Simulation summary

- intermetallic Al3Zr (#221), anti-site disordering, long-range order parameter S = 0.00, with 1 fully ordered and 0 fully disordered: PBEsol (remark: the lattice partly rebuilt itself on relaxing; a cell changed shape, which a film might not allow) density of states at the Fermi level 0.49 states/(eV atom), excess energy per atom over the defect-free crystal 0.244 eV atom⁻¹
- amorphous In-Ga oxide (In:Ga = 1:2), O atom (bonded to 3 Ga at 1.85 to 1.94 Å), defect-free, quenched sample 7: HSE06 on r2SCAN geometries (remark: such values missed their lab check; a learned potential made the glass) ¹⁷O quadrupole coupling constant (C_Q) 6.31 MHz
- InGaZnO4 (R3m) with Ti on 25% of the Zn sites (3.1×10²¹ cm⁻³), crystal with Ga and Zn in separate layers, periodic array of neutral dopants, at the undoped r2SCAN lattice, site symmetry m, no spin-orbit coupling: HSE06 on r2SCAN geometries (remark: not checked against measurements; another form is close in energy, and other methods may prefer it) Fermi energy above the conduction band edge for jellium doping of the pure host to the same electron density 2.116 eV
- reaction Ti(CH3)Cl3* → Ti(CH3)Cl2* + Cl* on Al-terminated γ-TiAl(110) precovered with 8.8 H per nm², lateral cell area: 1.37 nm²: r2SCAN+rVV10//rev-vdW-DF2 (remark: the same calculation in rev-vdW-DF2 missed its lab check on clean surfaces' barriers; the energy of spin polarization is rev-vdW-DF2's; the slab's lower magnetic state isn't used) forward activation barrier from the adsorbed reactant 0.67 eV, apparent activation energy relative to the gas-phase reactant -1.87 eV, ΔE_TS relative to the clean surface (gas-phase reference for both) 0.03 eV
- otherwise clean Si(001)-2×1, strained by +1.5% in its plane, reaction SiH2Cl* → SiH2* + Cl* (decomposition of an adsorbed fragment; the group's Cl moves to a surface Si atom that is three or more bonds from its site, and its Si atom bonds to a surface Si atom that is two bonds from its site) at the two atoms of one dimer (Si-SiH2Cl and Si-Cl), 2.44 nm² cell: rev-vdW-DF2//r2SCAN+rVV10 (remark: not checked against measurements; the reference surface relaxed to a lower form) ΔE_r (product at best site found) -0.65 eV
- interstitial H near the interface of Al2SiO5 on GaN(0001), 5.1 Å into the GaN from interface 2, the N face, (000-1), of GaN against Al2SiO5, bonded to 1 N at charge +1, bonded to 3 Ga at charge -1: TASK (remark: one site in one model; one charge is only metastable; the same calculation in HSE06 missed its lab check) trap energy E_T − E_V for the +1/0 transition, with respect to the GaN valence band 4.02 eV
- uncovered Ge(100)-p(2×2) with buckled surface dimers, reaction SiH3* → SiH2* + H* (further dissociation; following SiH3(NiPr2) → SiH3* + NiPr2*; the grafted Si is bonded to one Ge of the surface), lateral cell area of 1.28 nm²: rev-vdW-DF2//r2SCAN+rVV10 (remark: not checked against measurements; a lower path may exist; a spin crossing wasn't calculated; a structure isn't fully relaxed; its electronic state is in doubt) activation barrier 1.42 eV
- amorphous Al2O3 with 7.2 OH groups/nm², surface O atom (bonded to 3 Al, and to Hf of the adsorbate; 1.8 Å below the adsorbate-free surface's top heavy atom) beside intact adsorbed Hf(OEt)4, surface coverage 0.45 nm⁻²: r2SCAN+rVV10 (remark: one small patch, and a learned potential made the glass; the surface is metastable, as it has a lower form; a bond of the surface opens) shortest O–Al bond length 1.83 Å, longest O–Al bond 1.91 Å, surface–adsorbate O–Hf bond length 2.49 Å
- wurtzite ZnO with Na on 8.33% of the cation sites and compensating vacancies on 4.17% of the O sites, stress-free, one quasi-random Zn44Na4O46 cell: PBEsol (remark: the same calculation in r2SCAN+rVV10 missed its lab check; the gap is narrow, which makes responses unsure) basal-plane high-frequency permittivity ε_∞,11, 3 ∥ c 5.15, high-frequency relative permittivity ε_∞ along c 5.22
- N,N'-dimethylacetamidinate complex Al(Me-amd)(CH3)2 adsorbed on Co(0001), Me-amd: N,N'-dimethylacetamidinate: optB88-vdW//rev-vdW-DF2 (remark: the same calculation in rev-vdW-DF2 missed its lab check on binding energies) harmonic ΔG_ads at 200 °C, 10 Pa -0.10 eV, harmonic ΔG_ads at 300 °C, 10 Pa 0.23 eV
- gas-phase oxidative addition Ru(tmm)(CO)2 + H2S → RuH(tmm)(SH)(CO)2, tmm: trimethylenemethane: ωB97X-D3(BJ) (remark: a species has a lower, rearranged form; a species is a high-lying triplet, not what would really form) reaction entropy ΔS_r (298 K, 1 bar) -126.4 J/(mol K), ΔZPE of reaction -2.5 kJ/mol
- layered hexagonal GaN co-doped with 8.33 cat% Zn and 8.33 cat% Hf, held flat, wz (0001) in-plane lattice, ε_∥ = -2%, 1 SQS, Ga40Zn4Hf4N48: r2SCAN+rVV10 (remark: not checked against measurements) unit-cell edge length a 3.156 Å, unit-cell parameter c 5.237 Å
- CH3O adsorbed on Al/Cu-terminated θ-CuAl2(101): r2SCAN+rVV10//rev-vdW-DF2 (remark: the same calculation in rev-vdW-DF2 missed its lab check) formation energy E_f with respect to gaseous CH4, H2O and H2 -0.11 eV
- α-quartz O2Si (#154), C–vacancy complex (C_O–V_O), total spin moment of 2 μB in the 0 charge state and 1 μB in the -1 charge state: DD-r2SCAN (remark: the spin is unsure) configuration-coordinate difference ΔQ between the q = 0 and q = -1 equilibrium geometries 1.54 amu^½ Å, maximum atomic displacement between charge states 0 and -1 0.10 Å
- gaseous PHCl, name: chlorohydridophosphorus: binary-encounter-Bethe (BEB) theory on G0W0 levels//ωB97X-D3(BJ) (remark: not checked against measurements) Maxwellian-averaged ionization rate coefficient at an electron temperature of 2 eV 2.4e-16 m³/s, Maxwellian-averaged ionization rate coefficient at an electron temperature of 3 eV 1.9e-15 m³/s, Maxwellian-averaged ionization rate coefficient at an electron temperature of 5 eV 1.2e-14 m³/s, Maxwellian-averaged ionization rate coefficient at an electron temperature of 10 eV 5.9e-14 m³/s
- TiO2:In,W (α-PbO2 type, 2 In_Ti + 1 W_Ti per 16 f.u.), energetically preferred among sampled configurations, mechanically free: LDA (remark: the same calculation in r2SCAN+rVV10 missed its lab check; the rutile cell can't hold a distortion that may lower it; these methods wrongly put other TiO2 phases below rutile; the α-PbO2-type cell's phonons weren't tested) relative phase energy E − E(rutile) -46.0 meV per formula unit